ZrSn2S6 in C2/m / rVV10 / theoretical smallest direct gap: 0.472 eV
Be2SiCN4 in I2_12_12_1 / AFQMC / cohesive energy: 5.623 eV/atom